[RPBE ΔSCF on r2SCAN+rVV10 geometries] Ru(0001) (clean surface), surface Ru atom (bonded to 9 Ru, and to 2 C of the adsorbate; 0.1 Å above the adsorbate-free surface's top heavy atom) beside intact adsorbed Ru(acac)3, at a coverage of 0.63/nm² (remark: its lab check passed, but had no case like this; partly dissociated, with a bond stretched by over 18%): Ru 3d5/2 core-level binding energy relative to EF (calibrated against one experimental peak) = 279.67 eV, Ru 3d5/2 BE shift from the substrate signal = -0.32 eV